## monoclinic ZrO2(001) hydroxylated to 7.5 bridged OH groups/nm², Cl atom (bonded to Zr of the surface; accepting an H bond from O) of reacted SiMe3Cl (split into C3H9Si (on O) and Cl (on Zr)), coverage 0.93 per nm²
HSE06 ΔSCF on r2SCAN+rVV10 geometries results
remark: its lab check passed, but had no case like this; other products may be lower
Cl 2p3/2 core-level binding energy (CLBE, from the surface's pre-adsorption vacuum level, aligned to one measured peak): 202.64 eV

## monoclinic HfO2(-111) hydroxylated to 2.3 bridged and 2.3 terminal OH groups/nm², Cl atom (bonded to Si, and to Hf of the surface; Cl-Si 2.14 Å, Cl-surface Hf 2.96 Å) of intact adsorbed SiMeCl3, coverage 0.76 per nm²
HSE06 ΔSCF on r2SCAN+rVV10 geometries results
remark: its lab check passed, but had no case like this; at best metastable, as a reacted form is lower
Cl 2p3/2 core-level binding energy (CLBE, from the surface's pre-adsorption vacuum level, aligned to one measured peak): 204.95 eV